Calculated properties

According to transition-state theory on rev-vdW-DF2//r²SCAN+rVV10 (no better than guessing on published processes), the initial uptake of MoCl5 after the inhibitor diethyl disulfide (100 Pa; a full layer wherever it stays) on bare W(110) surface versus an amorphous Si3N4 surface with 4.3 NH2 per nm² and 4.3 NH per nm² (precursor at 10 Pa) (remark: this method missed its lab check on sticking probabilities; first steps on ideal surfaces, not a film's selectivity; one patch of a glass that a learned potential made; the limits are for a further step that takes 1 s or no time; the slab has a lower form; this approach missed its lab check on selectivity; uptake on Si3N4 may be too high; uptake on W(110) is rough) has a lower bound on log10(r_uptake on W(110) / r_uptake on Si3N4) at 550 °C of 0.4 and an upper limit of log10 of the uptake rate on W(110) over that on Si3N4 at 550 °C of 1.4.